Calculated properties

r2SCAN predicts that LaPd2Ge3 (No. 139) has an avg. Bader vol. (La) of 21.5 Å³, an avg. Bader vol. (Pd) of 19.8 Å³ and an avg. Bader vol. (Ge) of 19.1 Å³.

r2SCAN gives SrZrN2 (No. 122) a distance to the convex hull of 79 meV per atom, a cohesive energy of 5.75 eV/atom and a crystal density of 4.82 g/cc.

r2SCAN gives Ti6Rh2N (P21/c) a free-carrier plasma energy without interband screening of 2.68 eV, a lowest of the three principal unscreened plasma energies of 2.51 eV, a lowest plasmon energy of 13.79 eV, a solar absorptance αs (opaque) of 45 %, a fraction of daylight transmitted by a 10-nm-thick film of 27 % and a hyperbolic bandwidth of 0.00 eV.

r2SCAN+rVV10 gives C5H11CuN3O3 (No. 2) an electron effective mass me* at 19° to [1−10] of 46 m_e.